Calculated properties

* thermal ALD, film: CoSi2, starting surface: CoSi2(111), Si-terminated, pulse sequence: Co2(CO)8, SiH3CH3, doses: 10 Pa for 2 s then 100 Pa for 10 s, with 5 s purges: a mean-field microkinetic model on optB88-vdW//rev-vdW-DF2 (worse than guessing on published processes) (remark: this model missed its lab check; growth from the precursor alone may be false; the model has no sink for the precursor's carbon, so any that stays limits growth; saturation is unsure, as dense layers rebuild the surface; no growth of CoSi2, with solid C favoured; that may be false, as this functional puts deposition too far uphill) net Co gain per ALD cycle at a substrate temperature of 200 °C 0.0073 atoms/nm²
* three-step thermal ALD cycle Co(Me-amd)2 → O2 → NH3 depositing Co on Co(0001), doses: 10 Pa for 2 s then 100 Pa for 10 s then 100 Pa for 10 s, with 5 s purges, Me-amd: N,N'-dimethylacetamidinate: a mean-field microkinetic model on rev-vdW-DF2 (worse than guessing on published processes) (remark: this model missed its lab check; may miss an oxide, with no Hubbard U; the model has no sink for the precursor's carbon, so any that stays limits growth; saturation is unsure, as dense layers rebuild the surface; self-limited growth) net Co gain per ALD cycle at a substrate temperature of 300 °C 2.4 atoms/nm², net Co gain per ALD cycle at a substrate temperature of 400 °C 4.6 atoms/nm²
* Co(CO)3(NO)/AlH(CH3)2 thermal ALD of CoAl (Co(CO)3(NO) dosed first) on Al/Co-terminated CoAl(110), doses: 10 Pa for 2 s then 100 Pa for 10 s, with 5 s purges: a mean-field microkinetic model on optB88-vdW//rev-vdW-DF2 (worse than guessing on published processes) (remark: this model missed its lab check; growth from the precursor alone may be false; the model has no sink for the precursor's carbon, so any that stays limits growth; saturation is unsure, as dense layers rebuild the surface; the cycles deposit an excess of the co-reactant's metal, with solid C favoured; the co-reactant alone keeps depositing its own metal) net Co gain per ALD cycle at a substrate temperature of 400 °C 0.067 atoms/nm²
* Co2(CO)8/SiH2Cl2 thermal ALD of CoSi (Co2(CO)8 dosed first) on Co/Si-terminated CoSi(100), doses: 10 Pa for 2 s then 100 Pa for 10 s, with 5 s purges: a mean-field microkinetic model on RPBE//rev-vdW-DF2 (worse than guessing on published processes) (remark: this model missed its lab check; growth from the precursor alone may be false; the model has no sink for the precursor's carbon, so any that stays limits growth; some by-products' volatility is assumed; unlimited, CVD-like growth from an endless supply of gas, off the film's composition) net Co gain per ALD cycle at a substrate temperature of 100 °C 42 atoms/nm², net Si gain per ALD cycle at a substrate temperature of 100 °C 83 atoms/nm², net Co gain per ALD cycle at a substrate temperature of 200 °C 30000 atoms/nm², net Si gain per ALD cycle at a substrate temperature of 200 °C 2.7 atoms/nm²